crystal, symmetry, functional, modulus of rigidity [GPa], modulus of elasticity [GPa]
HfSb2O7, No. 15, r²SCAN, 94, 238
HfTiN, Cmmm, r²SCAN, 114, 290
Na2Pt2CuAg, No. 12, r²SCAN, 45, 116
LiSr2AlSb2Se, No. 10, r²SCAN, 28, 69
BiNb5O15, No. 2, r²SCAN, 63, 159
K2Cr4O13, P21/c, r²SCAN, 8, 20
Sr2Nb7O10, No. 139, r²SCAN, 110, 278
RbNaLi6Si8O20, No. 10, r2SCAN+rVV10, 22, 59
TcB3O8, No. 19, r2SCAN+rVV10, 5, 13
MgHfNb7C6As4, No. 6, r²SCAN, 63, 166
KCu3Zr2O6, No. 12, r²SCAN, 37, 102
Li4HgCdSn2S8, No. 1, r2SCAN+rVV10, 15, 41
Mg5Cr7O16, No. 20, r²SCAN, 78, 205
K2MgSiO4, Pca21, r²SCAN, 33, 85
Ru2AlGe2, No. 139, r²SCAN, 72, 191
Sr6WO6F6, No. 148, r2SCAN+rVV10, 39, 101